Computed values

According to PBEsol, Sc$_2$TiO (#194) (-1% isotropic strain within the (0001) plane) has a computed bandgap of 0.0 eV. According to r2SCAN, InB$_3$P$_3$As (#8) (+1% isotropic strain within the (001) plane) has a distance from indium to the furthest atom in its first coordination sphere of 2.445 angstrom and a relative change in the (001) interplanar spacing of -0.756 %. According to HSE06, Mg3MoO6 (C2/m) has a mean atomic volume of 11 Å^3/atom. At the PBEsol level, ScCu$_3$AlO$_6$ (#160) shows a mean density of states in a window of roughly ±0.4 eV centred on E$_F$ of 0.633 states/eV per atom, a DOS spin polarization near E$_F$ of -43.20 % and a largest local magnetic moment (spin contribution) of 0.572 μ_B.